DFT results

We ran r²SCAN+rVV10+SOC on a neutral Y vacancy in YAu2GaAl in P4/nmm (30-atom cell) and found that its density of electronic states g(E) within roughly 0.4 eV on either side of the Fermi level is 0.413 states/eV per atom.
When Sc2PtNiZn4 in Amm2 is calculated with r2SCAN, the density of electronic states g(E) within roughly 0.4 eV on either side of the Fermi level is 0.497 states/eV per atom.
We ran HSE03 on HfMo3Se2Te6 in P3m1 and found that its density of electronic states g(E) within roughly 0.4 eV on either side of the Fermi level is 0.177 states/eV per atom.
When NbSn3S8 in P3m1 is calculated with PBEsol+DMFT, the max. long-lived d moment (PM state) is 0.278 Bohr magnetons and the largest equal-time local magnetic moment of any d shell is 1.693 Bohr magnetons.
We ran LDA on a neutral Sn vacancy in SnGe5Si2 in Pmm2 (32-atom cell, from the pure elements) (remark: doubtful: it includes the strain energy of another functional's geometry) and found that its E_f is 2.75 eV.
We ran PBEsol on BaMgGe in Pnma and found that its formation energy per atom is -0.54 eV atom⁻¹.
When Ca2Ge3O8 in C2/m is calculated with PBEsol (remark: doubtful), the harmonic mean of the directional hole effective masses is 2.416 m₀.
We ran SCAN+rVV10 on Al substituting for Cr in BaCrS2 in P4/nmm (1 in 8) (remark: doubtful: the moment doesn't fit the electron count, so bands are partly filled on this k-mesh) and found that its total spin magnetic moment of the cell is 3.42 Bohr magnetons and its largest on-site spin moment is 3.717 Bohr magnetons.
We ran HSE06 on a neutral Sr vacancy in Sr2CrTaO6 in I4/m (30-atom cell, from the pure elements) (remark: not the ground state; doubtful: it includes the strain energy of another functional's geometry) and found that its E_f is 8.58 eV.
We ran MACE-MPA-0 (machine-learned potential) on the neutral O interstitial (O_i) in In6GaPAs6 in R3m (42 atoms per supercell, pure elements as reference) and found that its E_f is -0.73 eV.
We ran HSE06 on Fe2Ir3RhPt3 in Cm (remark: not the ground state; doubtful) and found that its formation energy per atom is -0.18 eV atom⁻¹.
We ran HSE06 on Ga incorporated on the Al sublattice (Ga_Al) (site 2 of 2) in BaAl4O7 in Pmn21 (dopant: Ga, 12.5%) and found that its calculated largest energy gap near the Fermi level is 5.776 eV and its calculated HOMO-LUMO gap is 5.776 eV.
When Zn substituting for Ga in PdNiGa in P4/nmm (1 in 8) is calculated with BEEF-vdW, the density of electronic states g(E) within roughly 0.4 eV on either side of the Fermi level is 0.712 states/eV per atom.
When the (110) surface of ZnSiSb2 in I-42d (10.7 Å film) is calculated with HSE06, the electron affinity is 4.35 eV.
We ran PBEsol on Re incorporated on the vanadium sublattice (Re_V) in B-V2O5 (1/8 substitution) (remark: doubtful) and found that its substitutional energy is 2.35 eV.
We ran optB88-vdW on neutral Cu on the Pt site (Cu_Pt) (site 1 of 4) in Pt9CuZn2 in P4/mmm (48 atoms/cell) and found that its density of electronic states g(E) within roughly 0.4 eV on either side of the Fermi level is 0.784 states/eV per atom.
When a neutral O vacancy defect (Va_O) (next to 1 Nb) in VNbW2O10 in P4mm (28 atoms/cell) is calculated with PBEsol+DMFT, the max. long-lived d moment (PM state) is 1.505 Bohr magnetons and the largest equal-time local magnetic moment of any d shell is 2.013 Bohr magnetons.
When Mn2FeGeN in I4/mcm is calculated with LDA (remark: doubtful: it includes the strain energy of another functional's geometry), the formation energy per atom is -0.45 eV atom⁻¹.
We ran r²SCAN+rVV10 on Ni substituting for Ge in hexagonal-diamond Ge in P63/mmc (1 in 48) (remark: doubtful) and found that its total spin magnetic moment of the cell is 0.250 Bohr magnetons and its largest on-site spin moment is 0.117 Bohr magnetons.
When P incorporated on the C sublattice (P_C) (site 3 of 3) in Sn3Si4C3 in P1 (1/9 substitution) is calculated with r2SCAN, the a-axis length is 3.391 Å, the lattice parameter b is 5.055 Å, the unit-cell parameter c is 10.44 Å, the mean distance between the dopant and its 2 nearest neighbours is 2.304 Å and the relative change in volume per atom is 4.124 %.
When the neutral He interstitial (He_i) in Ir2B3 in P63/mmc (supercell of 70 atoms, under iridium-rich conditions) is calculated with PBEsol (remark: doubtful: the cells may differ in a second way, such as a distortion that only some of them made, so their differences needn't come from the stated change), the E_f is 4.00 eV.
When a neutral Sr vacancy defect (Vac_Sr) (next to 4 Br and 3 Cl) in SrClBr in Pm (24 atoms/cell) is calculated with RS-DDH, the calculated HOMO-LUMO gap is 4.130 eV.
When a (111) slab of Ni8N in Fm-3m (16.4 Å thin film) is calculated with MACE-MPA-0 (machine-learned potential), the surface formation energy is 2.41 J m⁻².
We ran rSCAN on a neutral Au vacancy defect (Vac_Au) in Ba2AgAuSb2 in P-6m2 (24 atoms per supercell, pure elements as reference) (remark: doubtful: it includes the strain energy of another functional's geometry) and found that its E_f is 0.94 eV.
We ran HSE06 on a (101) slab of Ti6CSb2 in Fm-3m (19.1 Å thin film) and found that its workfunction is 4.06 eV.
We ran OFR2 on BaCu2O3 in P2/m and found that its density of electronic states g(E) within roughly 0.4 eV on either side of the Fermi level is 0.299 states/eV per atom.
When the (110) surface of Ti2RuRh in Fm-3m (6.5 Å film) is calculated with r2SCAN, the average distance from each atom to its closest neighbor is 2.600 Å, the z_max − z_min of the slab's atomic positions is 4.432 Å and the smallest interatomic separation is 2.527 Å.
When Cl substituting for O in AgNCO in P21/m (1 in 8) is calculated with rVV10 (remark: doubtful: the cell isn't fully relaxed), the substitutional energy is 0.31 eV.
When a neutral Ag vacancy defect (Vac_Ag) (next to 12 Ag) in Ag7Al in C2/m (supercell of 32 atoms, under silver-rich conditions) is calculated with PBEsol, the E_f is 1.01 eV.
We ran HSE06 on Al2V2O7 in C2/c and found that its calculated HOMO-LUMO gap is 2.377 eV and its largest on-site spin moment is 0.819 Bohr magnetons.
We ran r2SCAN on the (110) surface of NbGa in I41/amd (7.7 Å film) and found that its average distance from each atom to its closest neighbor is 2.536 Å, its z_max − z_min of the slab's atomic positions is 6.561 Å and its smallest interatomic separation is 2.421 Å.
When the (010) surface of La2PtGa in P21/m (13.0 Å film) is calculated with HSE06 (remark: doubtful: it includes the strain energy of another functional's geometry), the surface formation energy is 0.93 J m⁻².